{"formula": "Li2GeSeTe", "sg": "P2_1/m, no. 11", "xc": "r2SCAN", "lowest optical phonon frequency at Γ (imaginary shown as negative) [cm^-1]": 41.43}
{"formula": "MgZnO2", "sg": "C2/m, no. 12", "xc": "PBEsol", "lowest optical phonon frequency at Γ (imaginary shown as negative) [cm^-1]": 135.5, "orientation-averaged phonon thermal conductivity at 300 K [W/mK]": 8.708, "average lattice thermal conductivity of the isotopically pure crystal at 300 K [W/mK]": 8.835}